Compound & Symmetry & System & Functional & Remark & Result \\
\hline
fcc Cu Σ5 (210)[001] symmetric tilt grain boundary with Mg segregant & - & substitutional (Cu replaced), solute loading 1.17 atoms per nm² & DFT (r2SCAN) & - & shortest Mg-Cu distance 2.67 Å; Bader charge of the Mg solute 1.58 e; expansion normal to the boundary, relative to the clean one 0.08 Å \\
bare GaN(10-10) & - & surface Ga atom (bonded to 3 N, and to C of the adsorbate; 0.2 Å above the adsorbate-free surface's top heavy atom) beside reacted InMe3 (split into CH3In (on Ga and N), CH3 (on N) and CH3 (on Ga)), coverage 1.01 per nm² & PBEsol ΔSCF on r2SCAN+rVV10 geometries & its lab check passed, but had no case like this; other products may be lower & core-level Ga 2p3/2 binding-energy shift (relative to the substrate's own line) -0.50 eV \\
amorphous In-Ga-Zn-O (In:Ga:Zn = 3:1:1) & - & In atom (bonded to 5 O; 3.55 Å from the defect) at an O vacancy holding two H (charge 0; as two H on metals; the missing O was bonded to 2 In and 2 Zn; nearest metals Zn at 1.9 Å, In at 2.2 Å, Zn at 2.5 Å, In at 2.5 Å and Zn at 3.0 Å) & HSE06 on r2SCAN geometries & such values missed their lab check, which had only other elements; a learned potential made the glass & quadrupole coupling C_Q of ¹¹⁵In 152 MHz \\
N_O defect in melt-quenched amorphous InGaZnO$_4$ (quench rate: 3 K/ps) & - & charge 0, with N bonded to Ga at 1.88 Å, Zn at 1.90 Å, In at 2.10 Å & DFT (r2SCAN) & a learned potential made the glass & Bader charge of that N -1.13 e \\
otherwise clean Ge(001)-(2×1) surface & - & reaction BCl2* → BCl* + Cl* (decomposition of an adsorbed fragment; the group's Cl moves to a surface Ge atom that is two bonds from its site, and its B atom bonds to a surface Ge atom that is two bonds from its site) at the two atoms of one dimer (Ge-BCl2 and Ge-Cl), A = 2.56 nm² per surface cell & transition-state theory on RPBE//r2SCAN+rVV10 & r2SCAN+rVV10 missed its lab check on barriers & log10 of the rate constant of crossing the barrier in s⁻¹ (300 °C) 1.8; log10 of the rate constant of crossing the barrier in s⁻¹ (400 °C) 3.4; log10 of the rate constant of crossing the barrier in s⁻¹ (500 °C) 4.6 \\
OH adsorbate on the clean (110) surface of tantalum & - & molecularly adsorbed at 0.81 per nm² & vdW-DF2 & at best metastable, as a reacted form is lower in r2SCAN+rVV10 & shortest bond from adsorbate O to surface Ta 2.28 Å \\
a-WO$_3$ surface (4.1 OH nm⁻²) representing the native oxide of tungsten & - & reaction [C2H3O2]* + Ru(EtCp)2 → EtCp* + [C2H3O2]Ru(EtCp) (Ru(EtCp)2 = bis(ethylcyclopentadienyl)ruthenium) at a full inhibitor layer of acetic acid (bound by AcOH + OH* → C2H3O2* + H2O; 3.4 per nm²), A = 1.46 nm², P = 10 Pa & transition-state theory on rev-vdW-DF2//r2SCAN+rVV10 & not checked against measurements; from a constrained structure, not a true saddle; one patch of a glass that a learned potential made; with estimated vibrations & log10 of the rate constant of the reaction from the adsorbed state in s⁻¹ (250 °C) -15.5 \\
amorphous Al2O3 with 7.2 OH per nm² & - & surface O atom (bonded to 2 H and Al; donating an H bond to Cl; 0.1 Å below the adsorbate-free surface's top heavy atom) beside reacted SiMeCl3 (split into CH3Cl2Si (on O) and Cl (with no bond to the surface)), coverage 0.90 per nm² & r2SCAN+rVV10 & one small patch, and a learned potential made the glass; the surface is metastable, as it has a lower form; other products may be lower & shortest bond length O-H 0.96 Å; longest bond length O-H 1.02 Å; bond length O-Al 1.88 Å; hydrogen-bond length from H to its acceptor (donated to Cl) 1.88 Å \\
SiN(CH$_3$)$_2$_ads + H_ads -> HN(CH$_3$)$_2$_ads + Si_ads on CoSi(100) (mixed Co/Si-terminated) & - & - & r2SCAN+rVV10//rev-vdW-DF2 & not checked against measurements; the slab's lower magnetic state isn't used & reaction energy (each species adsorbed separately) -0.38 eV \\
an O vacancy with added 2 H near the interface of amorphous Al2O3 on amorphous InGa3Zn2O8 & - & 1.2 Å into the amorphous Al2O3 from interface 1 & hybrid DFT (HSE06) & one site in one model; one charge is only metastable; the glass itself may hold the carrier; includes a wider rearrangement of the stack; this method missed its lab check & transition level above valence band of amorphous InGa3Zn2O8 (+2/0) 3.68 eV \\
isolated Ag⁰–Os⁰ atom pair & - & lowest electronic state obtained, classical binary collision, repulsive part of the potential only, energy in the centre-of-mass frame & scalar-relativistic LDA & not checked against measurements & momentum-transfer cross section (at 100 eV) 5.13 Å²; momentum-transfer cross section (at 300 eV) 3.40 Å²; momentum-transfer cross section (at 1000 eV) 2.02 Å²; momentum-transfer cross section (at 3000 eV) 1.15 Å² \\
4H-SiC & P6$_3$mc & diffusion of the B$_{\mathrm{Si}}$-v$_{\mathrm{Si}}$ complex, path: the lowest for long-range travel within one plane, charge 0 & DFT (r2SCAN) & a rival form or path lies close; the supercell may bias an open shell's anisotropy; not checked against measurements & lowest principal value of the saddle's elastic dipole less the ground state's orientation average (positive if it expands the crystal) 1.7 eV; middle principal value of the saddle's elastic dipole less the ground state's orientation average (positive if it expands the crystal) 26.4 eV; highest principal value of the saddle's elastic dipole less the ground state's orientation average (positive if it expands the crystal) 31.0 eV \\
Ru4Al3B2 & P4/mmm & r2SCAN structure & r2SCAN with spin–orbit coupling + Boltzmann transport with a constant mean free path & the same calculation in r2SCAN missed its lab check; the mean Hall coefficient's sign depends on the scattering that is assumed; so anisotropic that a polycrystal's value can lie far from the mean & ordinary weak-field Hall coefficient at 295 K (negative if electron-like) (field along a) 3.22 ×10⁻¹⁰ m³/C; ordinary weak-field Hall coefficient at 295 K (negative if electron-like) (field along c) -7.86 ×10⁻¹⁰ m³/C; ordinary weak-field Hall coefficient at 295 K (negative if electron-like) (averaged over directions) -0.474 ×10⁻¹⁰ m³/C \\
third transition state in the aqueous cleavage of the Ge-Si bond of Ge(SiH3)(OH)2-SiH3 (a cluster model of SiGe) by F⁻ with NH4⁺ & - & 3 further explicit waters, etchant at 1 mol/L, its parts already together, associative path; at this point: 2 H transfers & B3LYP-D4/C-PCM & - & Ge-Si distance (bond to the leaving group) 4.024 Å; magnitude of the imaginary frequency 1248 cm-1 \\
a-SiO$_2$ (4.1 OH/nm²) & - & band of the antisymmetric Si-O stretch of O bonded to two Si (one mode per cell) at the reacting site after the step O-H* + SiPh(OMe)3 → O-SiPh(OMe)2* + MeOH, in-plane cell area of 1.5 nm² & rev-vdW-DF2 & not checked against measurements; one small patch, and a learned potential made the glass; the product may have lower forms & infrared intensity (per cell, field normal to the surface) 230 km/mol \\
the gas-phase reaction InH(NMe2)2 → InH(NMe2) + NMe2 & - & - & a collision-limit estimate on PBE0-D3(BJ) & not checked against measurements & log10 of an upper bound on the high-pressure rate constant in s⁻¹ (200 °C) -5.6; log10 of an upper bound on the high-pressure rate constant in s⁻¹ (300 °C) -1.2; log10 of an upper bound on the high-pressure rate constant in s⁻¹ (400 °C) 1.9 \\
gas-phase reaction e + Ta(SiH$_3$)F$_4$ → SiH$_3$⁺ + TaF$_4$ + 2e & - & - & PBE0-D3(BJ)//ωB97X-D3(BJ) & not checked against measurements & thermochemical threshold energy at 0 K 10.50 eV \\
Ge-O bond breaking by HF$_2$⁻(aq) in GeO$_2$ modeled as a GeCl(OH)$_2$-OGeH$_3$ cluster & - & 3 additional explicit water molecules, 1 M etchant, associative mechanism & ωB97M-V/SMD//B3LYP-D4 & this method missed its lab check & electronic energy of the reactant complex relative to the separated reactants -58.5 kJ/mol; electronic energy of the first transition state relative to the separated reactants (Ge-F forms) -46.8 kJ/mol; electronic energy of the first intermediate relative to the separated reactants (adduct) -79.3 kJ/mol; electronic energy of the second transition state relative to the separated reactants (H transfer) -53.3 kJ/mol; electronic energy of the second intermediate relative to the separated reactants (adduct) -61.5 kJ/mol; electronic energy of the third transition state relative to the separated reactants (Ge-O breaks) -39.8 kJ/mol \\
yttrium-doped wurtzite AlN (16.7% of cation sites) with dopants only in alternate basal planes & - & Al$_{40}$Y$_8$N$_{48}$ cell at its equilibrium lattice parameters & r2SCAN+rVV10 & this method missed its lab check & optical permittivity perpendicular to c 4.80; optical permittivity along c 4.78 \\
o-phase Hf$_{0.5}$Zr$_{0.5}$O$_2$(100) on an amorphous Al$_2$O$_3$ layer & - & O atom (bonded to 2 Al at 1.75 to 1.84 Å and 1 Hf at 2.28 Å; 0.8 Å into the amorphous Al2O3 from the interface) in a stack & PBEsol ΔSCF on HSE06 geometries & atoms' shifts narrowly missed their lab check; one small model of the interface; the alloy is an ordered stand-in; includes this model's interface dipole & core-level O 1s binding-energy shift (relative to the mean line inside the orthorhombic Hf0.5Zr0.5O2) 0.45 eV; initial-state part of the O 1s shift (relative to the mean line inside the orthorhombic Hf0.5Zr0.5O2) -0.24 eV; final-state (screening) part of the O 1s shift (relative to the mean line inside the orthorhombic Hf0.5Zr0.5O2) 0.69 eV \\
h-BN & - & Re at the B position & r2SCAN+rVV10 with HSE06 band edges & - & highest stable charge 2 e; lowest stable charge -2 e \\
gaseous MgCp & - & name: (cyclopentadienyl)magnesium & binary-encounter-Bethe (BEB) theory on Hartree-Fock orbitals with an ωB97M-V threshold & not checked against measurements & peak total electron-impact ionization cross section 14.1 Å²; electron energy at the peak of the ionization cross section 63 eV \\
the reaction CH2NH* → CH2N* + H* on Ni(111) & - & - & r2SCAN+rVV10//rev-vdW-DF2 & the same calculation in rev-vdW-DF2 missed its lab check & activation barrier from the adsorbed reactant 0.78 eV; energy of the transition state relative to the gas-phase reactant -0.84 eV \\
gas-phase ion-pair formation e⁻ + SiHEt → SiH⁻ + C2H5⁺ + e⁻ & - & - & CCSD(T)//ωB97X-D3(BJ) & not checked against measurements & thermochemical threshold energy at 0 K 9.76 eV \\
the aqueous equilibrium [CeF5(H2O)]²⁻ + F⁻ ⇌ [CeF6]³⁻ + H2O & - & - & PBE0-D3(BJ)/SMD//B3LYP-D4 with 12 explicit outer waters & the same calculation in ωB97M-V/SMD missed its lab check; the method's mean absolute error on like measurements is 2.2 log units & log10 of the binding constant at 25 °C 0.5 \\
m-HfO$_2$(-111) surface with mixed hydroxylation, 2.3 bridging and 2.3 terminal OH per nm² & - & reaction O-H* + MoOCl4 → O-MoOCl3* + HCl (first ligand exchange), A = 1.31 nm² per surface cell & r2SCAN+rVV10 & - & length of the new Mo-O bond in the product 1.75 Å \\
wurtzite AlN with Gd on 33.3% of the cation sites & - & (0001) film at -1% biaxial strain, one quasi-random Al32Gd16N48 cell, uniform polarization reversal through the layered hexagonal structure & DFT (PBEsol) & the same calculation in r2SCAN+rVV10 missed its lab check; real films switch at far lower fields & intrinsic coercive field from the path's steepest slope (forward) 34.6 MV/cm; intrinsic coercive field from the path's steepest slope (backward) 34.3 MV/cm \\
Co self-adatom on Co(0001) with 25 at.% Ge in the outermost layer & - & - & r2SCAN+rVV10 & not checked against measurements; the program warned about an electronic state; the added element's arrangement is assumed & hopping diffusion barrier in the easiest direction 0.333 eV \\
MoO$_2$Cl$_2$ adsorbate on the clean (110) surface of molybdenum & - & molecularly adsorbed at 0.89 per nm² & r2SCAN+rVV10 & partly dissociated, with a bond stretched by over 18%; at best metastable, as a reacted form is lower in r2SCAN+rVV10 & shortest bond from adsorbate Cl to surface Mo 2.52 Å; shortest bond from adsorbate Mo to surface Mo 2.39 Å; shortest bond from adsorbate O to surface Mo 1.91 Å; largest change in Mo-Cl bond length on adsorption 0.599 Å; largest change in Mo-O bond length on adsorption 0.393 Å \\
NiSi2 & Fm-3m & free-standing 1.86 nm thick (111) film, 18 atomic layers, both faces Si-terminated and cut 0.78 Å above the next Ni layer & PBEsol on rescaled r2SCAN geometries & this method missed its lab check on elements' work functions & work function 4.60 eV \\
the reaction AlH3* + ScI3* → AlH3I* + ScI2* on Al/Sc-terminated Al3Sc(111) & - & - & harmonic transition-state theory on optB88-vdW//rev-vdW-DF2 & the same calculation in rev-vdW-DF2 missed its lab check on barriers; a pose with a barely broken bond is lower; the barrier may be too low, as DFT didn't follow the whole path & log10 of the backward rate constant in s⁻¹ (300 °C, per site at unit coverages) 12.7 \\
complexation equilibrium [Fe(H$_2$O)$_6$]²⁺ + F⁻ ⇌ [FeF(H$_2$O)$_5$]⁺ + H$_2$O in water & - & - & LC-ωPBE-D3(BJ)/SMD//B3LYP-D4 with no outer waters & the same calculation in ωB97M-V/SMD missed its lab check; the method's mean absolute error on like measurements is 8.8 log units & log10 of the binding constant at 25 °C 14.8 \\